Computed values

crystal & symmetry & system & theory & remark & PL band width W(0 K) for hole capture by the -5 state [eV] \\
\hline
monoclinic hafnium(IV) oxide & P2$_{1}$/c, monoclinic & Ir$_{Hf}$, spin state with total moment 1 μB for defect charge -4 and 0 μB for defect charge -5, metastable form of the defect at charge -5 & DD-r2SCAN & one charge is never the lowest (negative U); an unsure charge correction; the host also self-traps holes; such values missed their lab check & 0.51 \\